Formula; Space group; Case; Method; Remark; Result
HfLiZn; P-6m2; -; HSE06; doubtful: it includes the strain energy of another functional's geometry; heat of formation 0.08 eV/atom
wurtzite aluminum nitride; -; uniaxial strain ε = +1% along [0001]; LDA; -; "strain energy Es 1.080 meV per atom; applied uniaxial stress (σ > 0 for tension) 3.433 GPa"
Rb3NaAuICl2; Pm; -; PBEsol; -; cell volume per atom 35.9 Å^3/atom
AlLa3Tl2Y3Zn3; Imm2, #44; -; HISS+SOC; -; cell volume per atom 26.7 Å^3/atom
Cl4LiMgNa; P2/m, #10; -; SevenNet-l3i5 (machine-learned potential); -; cell volume per atom 22.5 Å^3/atom
CH2N4; P1, #1; at 4 GPa; rVV10; without LO-TO splitting; highest-frequency Γ mode without LO–TO splitting 3269 cm^-1
strontium orthogermanate (Sr2GeO4); I4/mmm, #139; biaxial ε∥ = +1%, (001) plane; r2SCAN; -; "minimum optical phonon frequency ω_min at the Γ point (imaginary modes negative) 127.8 cm^-1; average lattice thermal conductivity at 300 K 8.691 W/(m K); basal-plane (⊥ c) lattice thermal conductivity at T = 300 K 8.925 W/(m K); lattice thermal conductivity κL along c at 300 K 8.223 W/(m K); directionally averaged lattice thermal conductivity at 300 K without isotope scattering 8.735 W/(m K)"
CsLiSnBr4Cl2; C2; -3% biaxial strain in the (001) plane; HSE06; -; minimum optical phonon frequency ω_min at the Γ point (imaginary modes negative) 27.77 cm^-1
MnFe2Ni; R-3m; -; MACE-MPA-0 (machine-learned potential); -; minimum optical phonon frequency ω_min at the Γ point (imaginary modes negative) 81.21 cm^-1
bcc aluminum; -; -; EAM (force field); -; energy relative to the face-centred cubic (fcc) structure 52.98 meV per atom
Cs2H5KOZr; I4mm, #107; -; HSE06; -; computed minimum direct band gap 3.747 eV
Fe4HfSi3; P4/mmm, #123; biaxial ε∥ = -3%, (001) plane; MS-PBEl; -; computed bandgap energy 0.00 eV